{"formula": "tungstenite (S2W)", "sg": "No. 194", "xc": "GLLB-SC", "CBM effective mass [m_0]": 0.56}
{"formula": "SSeSr3Te", "sg": "No. 12", "xc": "LDA", "remark": "doubtful", "CBM effective mass [m_0]": 0.39}
{"formula": "Ba3Bi2SSr", "sg": "No. 71", "xc": "r2SCAN", "CBM effective mass [m_0]": 0.28}
{"formula": "Cl3Hg8IN4", "sg": "No. 164", "xc": "r2SCAN", "CBM effective mass [m_0]": 0.30}
{"formula": "Cs2Te3", "sg": "No. 36", "xc": "r2SCAN", "CBM effective mass [m_0]": 0.43}
{"formula": "Pb7Se6Te", "sg": "No. 12", "xc": "LDA", "CBM effective mass [m_0]": 0.12}
{"formula": "GeHfO4", "sg": "No. 141", "xc": "rSCAN", "CBM effective mass [m_0]": 0.47}
{"formula": "InNaNbRh", "sg": "No. 216", "xc": "r2SCAN+SOC", "remark": "doubtful", "CBM effective mass [m_0]": 0.20}
{"formula": "Hf5S7Se3", "sg": "Cm", "xc": "HSE06+D3(BJ)", "remark": "doubtful", "CBM effective mass [m_0]": 0.57}
{"formula": "MgSnSi2O6", "sg": "R3", "xc": "r2SCAN-L", "remark": "doubtful", "CBM effective mass [m_0]": 1.43}
{"formula": "MoSSe", "sg": "No. 160", "case": "2D slab, 4 layers", "xc": "r2SCAN+D3(BJ)", "remark": "doubtful", "CBM effective mass [m_0]": 0.48}
{"formula": "ordered Hg0.25Zn0.75Se", "sg": "No. 156", "xc": "optB88-vdW", "remark": "doubtful: the gap is so narrow that the bands may be inverted", "CBM effective mass [m_0]": 0.05}
{"formula": "AsCaGaO", "sg": "No. 186", "xc": "r2SCAN+D3(BJ)", "remark": "doubtful", "CBM effective mass [m_0]": 0.29}
{"formula": "Ag3K4LiS8Ti2", "sg": "No. 1", "xc": "PBEsol", "remark": "doubtful: the gap is so narrow that the bands may be inverted", "CBM effective mass [m_0]": 4.00}
{"formula": "Ga2S3", "sg": "No. 36", "case": "2D slab, 2 layers", "xc": "HISS", "remark": "doubtful", "CBM effective mass [m_0]": 0.55}
{"formula": "PbTaNbV2O11", "sg": "R3m", "xc": "PBEsol", "CBM effective mass [m_0]": 0.87}
{"formula": "CdHg2MgSe4", "sg": "No. 2", "xc": "PBEsol", "CBM effective mass [m_0]": 0.38}
{"formula": "CdCu2SiTe4", "sg": "No. 31", "xc": "r2SCAN", "CBM effective mass [m_0]": 0.11}
{"formula": "Cs2CaZn2Se4", "sg": "C2/m", "xc": "r2SCAN", "CBM effective mass [m_0]": 0.26}
{"formula": "ClHK2O", "sg": "No. 11", "xc": "r2SCAN+D3(BJ)", "CBM effective mass [m_0]": 0.46}
{"formula": "HfS2Se2Zr", "sg": "No. 6", "xc": "GLLB-SC", "remark": "doubtful", "CBM effective mass [m_0]": 0.65}
{"formula": "BiN4SbZn2", "sg": "No. 31", "xc": "mBJ", "CBM effective mass [m_0]": 0.66}
{"formula": "As2Cd2PSbSi2", "sg": "No. 5", "xc": "PBEsol", "CBM effective mass [m_0]": 0.07}
{"formula": "GeS2Se2Sn", "sg": "No. 11", "case": "2D slab, 4 layers", "xc": "rVV10", "remark": "doubtful: the gap is so narrow that the bands may be inverted", "CBM effective mass [m_0]": 0.24}
{"formula": "Ge2SnTe6", "sg": "No. 15", "xc": "r2SCAN", "CBM effective mass [m_0]": 0.51}
{"formula": "orthorhombic perovskite O3SrZr", "sg": "No. 62", "xc": "BLYP", "CBM effective mass [m_0]": 0.70}
{"formula": "Ba2AuP", "sg": "R-3m", "xc": "r2SCAN", "CBM effective mass [m_0]": 0.32}
{"formula": "BiIr2SbSe2", "sg": "No. 4", "xc": "r2SCAN", "CBM effective mass [m_0]": 0.27}
{"formula": "Ag2CdS3SiTe", "sg": "No. 8", "xc": "optB88-vdW", "CBM effective mass [m_0]": 0.15}
{"formula": "K2TaNbO6", "sg": "Imm2", "xc": "EV93", "CBM effective mass [m_0]": 0.52}
{"formula": "beta-ITe", "case": "2D slab, 1 layer", "xc": "HSE06+D3(BJ)", "CBM effective mass [m_0]": 0.37}
{"formula": "BeTe2Zn", "sg": "No. 26", "xc": "mTASK", "CBM effective mass [m_0]": 0.32}